Calculated properties

We ran r2SCAN on Li3PtH6 [#164] and found that its H s component of N(E_F) is 0.058 per eV per atom of any kind.